Q: What does DFT (r2SCAN) give for Mg5Pd6Zn in Immm?
A: The ratio of absorption cross-section to particle volume for a small sphere suspended in water at wavelengths of 400 to 700 nm is 33 μm²/μm³ and the ratio of absorption cross-section to particle volume for a small sphere suspended in water at wavelengths of 700 to 1350 nm is 3.2 μm²/μm³.

Task: estimate the DFT (r2SCAN) result for Ba2RhIr in Amm2.
Answer: ratio of absorption cross-section to particle volume for a small sphere suspended in water at wavelengths of 400 to 700 nm 12 μm²/μm³ and ratio of absorption cross-section to particle volume for a small sphere suspended in water at wavelengths of 700 to 1350 nm 5.1 μm²/μm³